Calculated properties

Compound & System & Theory & Computed band gap (at the transition state) [eV] \\
\hline
vacancy-compensated Ca-doped Pca2₁ Hf0.5Zr0.5O2, Ca on 6.25% of cation sites and vacancies on 3.12% of O sites & (001)-oriented film at -2% biaxial strain, single Hf15Zr15Ca2O62 special quasirandom structure, lowest unconstrained polarization-switching path found for 32 formula units & HSE06 on r2SCAN+rVV10 geometries & 5.13 \\